Within r²SCAN shifted to the HSE06 gap, DyAsO4 in I41/amd is found to have a n(E ⊥ c) at 589 nm of 1.78 and a refractive index for 589 nm light polarised parallel to the c-axis of 1.87.
Ir1 La1 O6 Rh1 in P3̄1c, No. 163 was studied in r²SCAN shifted to the HSE06 gap, where its n(E ⊥ c) at 589 nm equals 0.76 and its refractive index for 589 nm light polarised parallel to the c-axis equals 2.00.
Within r²SCAN+rVV10 shifted to the HSE06 gap, Se3 Sn1 Sr2 in Immm, No. 71 is found to have a refractive index at 589 nm for light polarized along a of 2.95, a real part of the refractive index for E ∥ b at 589 nm of 6.23 and a refractive index for 589 nm light polarised parallel to the c-axis of 2.91.
NbO2F in P212121 was studied in r²SCAN shifted to the HSE06 gap, where its refractive index at 589 nm for light polarized along a equals 2.15, its real part of the refractive index for E ∥ b at 589 nm equals 2.10 and its refractive index for 589 nm light polarised parallel to the c-axis equals 2.18.
Na2MgSnSe4 in C2 was studied in r²SCAN+rVV10 shifted to the HSE06 gap, where its real part of the refractive index for E ∥ b at 589 nm equals 2.47, its refractive index at 589 nm in a direction 3° from the a axis equals 2.49 and its refractive index n for 589 nm light polarised almost normal to the a–b plane equals 2.68.
Bi1 Cu1 Pt1 Se3 in P2₁2₁2₁, No. 19 was studied in r²SCAN shifted to the HSE06 gap, where its refractive index at 589 nm for light polarized along a equals 4.51, its real part of the refractive index for E ∥ b at 589 nm equals 4.63 and its refractive index for 589 nm light polarised parallel to the c-axis equals 4.78.
Li4YSbO6 in C2 was studied in r²SCAN shifted to the HSE06 gap, where its refractive index n for 589 nm light polarised almost normal to the a–b plane equals 1.79, its refractive index at 589 nm in a direction 4° from the a axis equals 1.83 and its real part of the refractive index for E ∥ b at 589 nm equals 1.84.
Within r²SCAN shifted to the HSE06 gap, Ce1 O16 Zr7 in P1, No. 1 is found to have a refractive index at 589 nm in a direction 59° from the a axis of 2.11, a n(589 nm) at 34° from the b axis of 2.17 and a refractive index at 589 nm in a direction 33° from the a axis of 2.19.
Within r²SCAN shifted to the HSE06 gap, Na3Np2NbN6 in P-1 is found to have a refractive index at 33° from [001] at a wavelength of 589 nm of 2.38, a n(589 nm) at 32° from the b axis of 2.79 and a refractive index at 589 nm in a direction 35° from the a axis of 3.23.
double perovskite Y₂CoRuO₆ was studied in r²SCAN+U shifted to the HSE06 gap, where its refractive index at 589 nm for light polarized along a equals 2.38, its real part of the refractive index for E ∥ b at 589 nm equals 2.51 and its index of refraction at 589 nm for light polarized perpendicular to the ab-plane equals 2.52.
Ca5NbN5 in Pbcm was studied in r²SCAN shifted to the HSE06 gap, where its refractive index at 589 nm for light polarized along a equals 2.48, its real part of the refractive index for E ∥ b at 589 nm equals 2.53 and its refractive index for 589 nm light polarised parallel to the c-axis equals 2.49.
Within r²SCAN+rVV10 shifted to the HSE06 gap, C₁₀H₁₄N₂O₄ in P1̄, No. 2 is found to have a refractive index at 589 nm in a direction 40° from the a axis of 1.64, a refractive index n for 589 nm light polarised almost normal to the a–b plane of 1.78 and a n(589 nm) at 33° from the b axis of 2.77.
Ca2 Cr1 O6 V1 in P2₁/c, No. 14 was studied in r²SCAN+U shifted to the HSE06 gap, where its refractive index at 589 nm for light polarized along a equals 2.90, its real part of the refractive index for E ∥ b at 589 nm equals 2.92 and its index of refraction at 589 nm for light polarized perpendicular to the ab-plane equals 2.96.
In the lab, CdCl2 (R-3m) shows a refractive index of 1.714 (at 589 nm, least principal value) and a refractive index of 1.85 (at 589 nm, middle principal value). CdCl2 in R-3m was studied in r²SCAN+rVV10 shifted to the HSE06 gap, where its n(E ⊥ c) at 589 nm equals 1.89 and its refractive index for 589 nm light polarised parallel to the c-axis equals 1.85.
FeTeS in Pmn21 was studied in r²SCAN shifted to the HSE06 gap, where its refractive index at 589 nm for light polarized along a equals 4.60, its real part of the refractive index for E ∥ b at 589 nm equals 5.05 and its refractive index for 589 nm light polarised parallel to the c-axis equals 5.32.
Within r²SCAN shifted to the HSE06 gap, As1 Ba1 Bi1 O5 in P1̄, No. 2 is found to have a refractive index at 35° from [001] at a wavelength of 589 nm of 1.91, a n(589 nm, E nearly ⊥ ac) of 1.93 and a refractive index at 589 nm in a direction 48° from the a axis of 1.97.
H1 N2 Na1 O6 in C2/c, No. 15 was studied in r²SCAN shifted to the HSE06 gap, where its refractive index at 23° from [001] at a wavelength of 589 nm equals 1.42, its real part of the refractive index for E ∥ b at 589 nm equals 1.63 and its refractive index at 589 nm in a direction 16° from the a axis equals 1.76.
Within r²SCAN+rVV10 shifted to the HSE06 gap, C10 Cl6 S2 in Pc, No. 7 is found to have a real part of the refractive index for E ∥ b at 589 nm of 1.87, a refractive index at 23° from [001] at a wavelength of 589 nm of 2.41 and a refractive index at 589 nm in a direction 54° from the a axis of 2.55.
Bi5FeTi3O15 in Cm was studied in r²SCAN+U shifted to the HSE06 gap, where its n (λ = 589 nm, E nearly ⊥ bc) equals 2.39, its refractive index at 6° from [001] at a wavelength of 589 nm equals 2.43 and its real part of the refractive index for E ∥ b at 589 nm equals 2.46.
Within r²SCAN+rVV10 shifted to the HSE06 gap, C₁₂H₈Cl₃NO₂S in P1̄, No. 2 is found to have a refractive index at 589 nm in a direction 52° from the a axis of 1.70, a n(589 nm) at 30° from the b axis of 1.87 and a refractive index at 589 nm in a direction 38° from the a axis of 1.95.
Within r²SCAN+U+rVV10 shifted to the HSE06 gap, CsCdVBr6 in C2 is found to have a refractive index at 17° from [001] at a wavelength of 589 nm of 1.83, a n(589 nm, E nearly ⊥ ac) of 1.88 and a refractive index at 589 nm in a direction 18° from the a axis of 1.88.
Ni1 O6 Rh1 Sr2 in I4/m, No. 87 was studied in r²SCAN+U shifted to the HSE06 gap, where its n(E ⊥ c) at 589 nm equals 3.25 and its refractive index for 589 nm light polarised parallel to the c-axis equals 3.53.
Within r²SCAN shifted to the HSE06 gap, CsPdRhF6 in Imma is found to have a refractive index at 589 nm for light polarized along a of 1.80, a real part of the refractive index for E ∥ b at 589 nm of 1.79 and a refractive index for 589 nm light polarised parallel to the c-axis of 1.78.
Measurements on Sc2Si2O7 (C2/m) find a refractive index of 1.756 (thortveitite, single crystal, at 589 nm, least principal value) and a refractive index of 1.809 (thortveitite, single crystal, at 589 nm, greatest principal value). Within r²SCAN shifted to the HSE06 gap, thortveitite (Sc2Si2O7) in C2/m is found to have a refractive index for 589 nm light polarised parallel to the c-axis of 1.74, a real part of the refractive index for E ∥ b at 589 nm of 1.79 and a RI (589 nm, ⊥ bc plane) of 1.80.
Ca1 Cs2 Pa1 Se4 in P2/m, No. 10 was studied in r²SCAN+rVV10 shifted to the HSE06 gap, where its refractive index at 41° from [001] at a wavelength of 589 nm equals 2.18, its real part of the refractive index for E ∥ b at 589 nm equals 2.25 and its refractive index at 589 nm in a direction 24° from the a axis equals 2.29.
Within r²SCAN shifted to the HSE06 gap, apatite-type Pb₅(PO₄)₃Br is found to have a n(E ⊥ c) at 589 nm of 2.07 and a refractive index for 589 nm light polarised parallel to the c-axis of 2.08.
Ba1 Cs1 Sb1 in P6₃/mmc, No. 194 was studied in r²SCAN+rVV10 shifted to the HSE06 gap, where its n(E ⊥ c) at 589 nm equals 3.76 and its refractive index for 589 nm light polarised parallel to the c-axis equals 3.72.
Within r²SCAN shifted to the HSE06 gap + spin-orbit coupling, At1 Lu1 O1 in P4/nmm, No. 129 is found to have a n(E ⊥ c) at 589 nm of 2.57 and a refractive index for 589 nm light polarised parallel to the c-axis of 2.30.
Within r²SCAN shifted to the HSE06 gap, BaGeTeO6 in P312 is found to have a n(E ⊥ c) at 589 nm of 1.82 and a refractive index for 589 nm light polarised parallel to the c-axis of 1.80.
Na2SrPaS4 in I-4m2 was studied in r²SCAN+rVV10 shifted to the HSE06 gap, where its n(E ⊥ c) at 589 nm equals 2.22 and its refractive index for 589 nm light polarised parallel to the c-axis equals 2.29.
Within r²SCAN+rVV10 shifted to the HSE06 gap, Fr2 S3 Si1 in C2/m, No. 12 is found to have a real part of the refractive index for E ∥ b at 589 nm of 1.93, a refractive index at 589 nm in a direction 24° from the a axis of 2.01 and a refractive index at 59° from [001] at a wavelength of 589 nm of 2.03.
Ga1 Li2 Se4 Tl1 in I4̄, No. 82 was studied in r²SCAN+rVV10 shifted to the HSE06 gap, where its n(E ⊥ c) at 589 nm equals 2.87 and its refractive index for 589 nm light polarised parallel to the c-axis equals 2.89.